crystal; symmetry; case; theory; remark; electron effective mass m* [m0]; observed
Sr2SnO4; P42/ncm; -; DFT-PBEsol; -; 0.39; -
RbKNaSb; P63mc; -; DFT-r2SCAN; -; 0.16; -
HIrS2; Pmn21; -; r2SCAN+rVV10; doubtful; 0.24; -
RbCuF6; R-3m; -; rSCAN; doubtful; 3.76; -
Ge2TiCl7F; Cm; -; DFT-HSE06; doubtful; 1.66; -
KRhSe2; R-3m; under uniaxial strain of +1% in the [0001] direction; mBJ; -; 0.44; -
lithium aluminum diselenide; I-42d; uniaxial strain ∥ [100]: -2.4%, transverse dimensions constant; TASK; -; 0.39; -
NbVO5; P4/nmm; under uniaxial strain of +2% in the [001] direction; DFT-r2SCAN; doubtful; 0.98; -
scheelite-type SrMoO4; I41/a; at 12 GPa; vdW-DF2; -; 2.82; -
Pb2Hg2SSe3; P3m1; -; DFT-PBEsol; -; 0.23; -
α-diarsenic tritelluride; C2/m; under +1.5% shear between [001] and [010]; rev-vdW-DF2; -; 0.17; unstrained As2Te3 (C2/m): electron mass = 0.36 m_e (300 K)
KBa2O6I; Fm-3m; -; DFT-PBEsol; -; 0.51; -